DFT results

At the r2SCAN shifted to the HSE06 gap level, SnTaV3O12 [R3c] shows a photon energy hν at the 1 per micron onset of direct absorption of 4.18 eV, a computed optical absorption onset relative to Eg of 0.15 eV, a photon energy hν at the 10 per micron onset of direct absorption of 4.62 eV, an optical absorption coefficient for vertical transitions at a wavelength of 589 nm of 0.00 per μm and an ideal PCE at 0.5 μm absorber thickness (direct transitions only) of 0.0 %.

At the r2SCAN shifted to the HSE06 gap level, CaAg2GeF8 [P2/m] shows a photon energy hν at the 1 per micron onset of direct absorption of 4.50 eV, a computed optical absorption onset relative to Eg of 0.82 eV, a photon energy hν at the 10 per micron onset of direct absorption of 6.91 eV, an optical absorption coefficient for vertical transitions at a wavelength of 589 nm of 0.00 per μm and an ideal PCE at 0.5 μm absorber thickness (direct transitions only) of 0.0 %.

According to r2SCAN shifted to the HSE06 gap, Tutton salt Cs2Zn(SO4)2·6H2O has a photon energy hν at the 1 per micron onset of direct absorption of 7.97 eV, a computed optical absorption onset relative to Eg of 1.20 eV, a photon energy hν at the 10 per micron onset of direct absorption of 8.82 eV, an optical absorption coefficient for vertical transitions at a wavelength of 589 nm of 0.00 per μm and an ideal PCE at 0.5 μm absorber thickness (direct transitions only) of 0.0 %.

According to r2SCAN shifted to the HSE06 gap, KTl3Zn2F8 [P-3m1] has a photon energy hν at the 1 per micron onset of direct absorption of 5.24 eV, a computed optical absorption onset relative to Eg of 0.04 eV, a photon energy hν at the 10 per micron onset of direct absorption of 5.46 eV, an optical absorption coefficient for vertical transitions at a wavelength of 589 nm of 0.00 per μm and an ideal PCE at 0.5 μm absorber thickness (direct transitions only) of 0.0 %.

According to r2SCAN shifted to the HSE06 gap, BaW2O6(TeO3) [Pnma] has a photon energy hν at the 1 per micron onset of direct absorption of 4.32 eV, a computed optical absorption onset relative to Eg of 0.06 eV, a photon energy hν at the 10 per micron onset of direct absorption of 4.52 eV, an optical absorption coefficient for vertical transitions at a wavelength of 589 nm of 0.00 per μm and an ideal PCE at 0.5 μm absorber thickness (direct transitions only) of 0.0 %.

At the r2SCAN+rVV10 shifted to the HSE06 gap level, K2CaZr(C2O4)4·8H2O [I-4] shows a photon energy hν at the 1 per micron onset of direct absorption of 5.44 eV, a computed optical absorption onset relative to Eg of 0.54 eV, a photon energy hν at the 10 per micron onset of direct absorption of 6.16 eV, an optical absorption coefficient for vertical transitions at a wavelength of 589 nm of 0.00 per μm and an ideal PCE at 0.5 μm absorber thickness (direct transitions only) of 0.0 %.

At the r2SCAN+U shifted to the HSE06 gap level, Sr2Ni3F10 [C2/m] shows a photon energy hν at the 1 per micron onset of direct absorption of 6.30 eV, a computed optical absorption onset relative to Eg of 0.03 eV, a photon energy hν at the 10 per micron onset of direct absorption of 6.62 eV, an optical absorption coefficient for vertical transitions at a wavelength of 589 nm of 0.00 per μm and an ideal PCE at 0.5 μm absorber thickness (direct transitions only) of 0.0 %.

At the r2SCAN shifted to the HSE06 gap level, Ho2Au5F21 [P-1] (remark: 4f levels left out) shows a photon energy hν at the 1 per micron onset of direct absorption of 4.19 eV, a computed optical absorption onset relative to Eg of 0.17 eV, a photon energy hν at the 10 per micron onset of direct absorption of 5.82 eV, an optical absorption coefficient for vertical transitions at a wavelength of 589 nm of 0.00 per μm and an ideal PCE at 0.5 μm absorber thickness (direct transitions only) of 0.0 %.

According to r2SCAN shifted to the HSE06 gap, RbAl(SeO3)(SeO4) [R-3m] has a photon energy hν at the 1 per micron onset of direct absorption of 5.93 eV, a computed optical absorption onset relative to Eg of 1.14 eV, a photon energy hν at the 10 per micron onset of direct absorption of 7.12 eV, an optical absorption coefficient for vertical transitions at a wavelength of 589 nm of 0.00 per μm and an ideal PCE at 0.5 μm absorber thickness (direct transitions only) of 0.0 %.

At the r2SCAN shifted to the HSE06 gap level, BaSbF5 [Pbcm] shows a photon energy hν at the 1 per micron onset of direct absorption of 6.47 eV, a computed optical absorption onset relative to Eg of 0.33 eV, a photon energy hν at the 10 per micron onset of direct absorption of 6.57 eV, an optical absorption coefficient for vertical transitions at a wavelength of 589 nm of 0.00 per μm and an ideal PCE at 0.5 μm absorber thickness (direct transitions only) of 0.0 %.

According to r2SCAN+rVV10 shifted to the HSE06 gap, C2H8AgAsF6N2 [Pnma] has a photon energy hν at the 1 per micron onset of direct absorption of 4.39 eV, a computed optical absorption onset relative to Eg of 0.23 eV, a photon energy hν at the 10 per micron onset of direct absorption of 4.68 eV, an optical absorption coefficient for vertical transitions at a wavelength of 589 nm of 0.00 per μm and an ideal PCE at 0.5 μm absorber thickness (direct transitions only) of 0.0 %.

According to r2SCAN shifted to the HSE06 gap, AgZn2AlS4 [I-42m] has a photon energy hν at the 1 per micron onset of direct absorption of 3.21 eV, a computed optical absorption onset relative to Eg of 0.11 eV, a photon energy hν at the 10 per micron onset of direct absorption of 4.42 eV, an optical absorption coefficient for vertical transitions at a wavelength of 589 nm of 0.00 per μm and an ideal PCE at 0.5 μm absorber thickness (direct transitions only) of 2.8 %.